Calculated properties

[detailed balance with unit sticking on r2SCAN+rVV10//rev-vdW-DF2] Al(CH3)2Cp adsorbed on Al-terminated D023-ZrAl3(110) (remark: the same calculation in rev-vdW-DF2 missed its lab check on binding energies; some starts fell apart, so it may be short-lived): log10 of the desorption rate constant in s⁻¹ (200 °C) = 2.7, log10 of the desorption rate constant in s⁻¹ (300 °C) = 5.5, log10 of the desorption rate constant in s⁻¹ (400 °C) = 7.4
[detailed balance with unit sticking on optB88-vdW//rev-vdW-DF2] adsorbate cyclo[CH2CH2CH2CHCH] on a RuAl(110) slab with Al and Ru both in the terminating layer (remark: the same calculation in rev-vdW-DF2 missed its lab check on binding energies): log10 of the desorption rate constant in s⁻¹ (200 °C) = 3.7, log10 of the desorption rate constant in s⁻¹ (300 °C) = 6.1, log10 of the desorption rate constant in s⁻¹ (400 °C) = 7.7